We ran DFT (r2SCAN) on a regular Si-Si bond near the interface of SiO2 on Si(001) under 1.5% biaxial tension (site bonded to 1 O + 3 Si, 1.5 Å into Si from interface 1) (remark: one site in one model; shallow levels aren't counted) and found that its stable charge across the gap of Si is 0.00 e.